low-density non-crystalline InGaZnO$_4$ (mass density 5.24 g/cm³), Zn atom (with a share of the trapped electrons; neighbours O at 1.93, 1.97 and 2.09 Å; nearest metal Ga at 2.51 Å; 1.72 Å from the defect) at an O vacancy (charge 0; the missing O was bonded to 1 In, 1 Ga and 1 Zn; nearest metals Ga at 1.5 Å, Zn at 1.7 Å, In at 2.3 Å, Zn at 3.0 Å and Zn at 3.2 Å); HSE06 on r2SCAN geometries (remark: such values missed their lab check; a learned potential made the glass; the structure isn't a minimum in HSE06); C_Q (e²qQ/h) of ⁶⁷Zn: -16.0 MHz; quadrupolar asymmetry parameter η$_Q$: 0.66